Within PBEsol on HSE06 geometries, rhenium in an interstitial position (Re(i)) in diamond cubic Si (charge -1, spin 1, about Td symmetry, nucleus: Si with 4 Si at 2.35 to 2.36 Å, 5.94 Å from the atom with the most spin, mean of 12 alike) (remark: sensitive to the k-mesh) is found to have a Voronoi atomic spin population ρ of 0.014 electrons.
A pair made of oxygen substituting for carbon and hydrogen in an interstitial position (O(C)–H(i)) in 4H-SiC (4H polytype, charge 0, spin 1/2, on the quasi-cubic site of C, about C1 symmetry, nucleus: Si with 4 C at 1.86 to 1.89 Å, 2.93 Å from the atom with the most spin) was studied in PBEsol on HSE06 geometries (remark: this charge is never the stable one), where its Voronoi atomic spin population ρ equals 0.029 electrons.
La on Hf's site in monoclinic HfO2 [P21/c] (charge +1, spin 1, about C1 symmetry, nucleus: Hf with 7 O at 2.00 to 2.31 Å, 2.11 Å from the atom with the most spin) was studied in DD-PBE0 on HSE06 geometries (remark: a lower, rearranged state exists), where its Voronoi atomic spin population ρ equals -0.013 electrons.
Mg on Si's site next to a vacancy of N in beta-Si3N4 [P63/m] (charge 0, spin 1/2, on the N site with 3 Si at a mean 1.73 Å, about Cs symmetry, nucleus: Si with 3 N at 1.69 Å, 3.42 Å from the atom with the most spin) was studied in DFT-HSE06 (remark: this charge is never the stable one), where its Voronoi atomic spin population ρ equals 0.245 electrons, its s contribution to the site's PAW-sphere spin magnetisation equals 0.015 electrons, its p-orbital spin population in the atom's PAW sphere equals 0.048 electrons and its d-projected spin magnetization within the atom's PAW sphere equals 0.015 electrons.